Simulation summary

compound	system	theory	remark	result
reaction Rh(acac)(cod)* → Rh(cyclo[CCH2CH2CHCHCH2CH2CH])(acac)* + H* on Rh(211) precovered with 4.5 Si per nm²	1.78 nm² cell, acac: acetylacetonate, cod: 1,5-cyclooctadiene	RPBE//rev-vdW-DF2	-	barrier height from the adsorbed reactant to the transition state 1.14 eV; TS energy vs. gas-phase reactant 0.93 eV
reaction Ru(CH2CHCH2)2(cod)* → Ru(CH2CHCH2)(cod)* + CH2CHCH2* on Ru(0001) precovered with 7.5 O per nm²	1.59 nm² cell, cod: 1,5-cyclooctadiene	rev-vdW-DF2	this method missed its lab check on clean surfaces' barriers; the saddle is mainly another motion than the bond's breaking	barrier height from the adsorbed reactant to the transition state 1.29 eV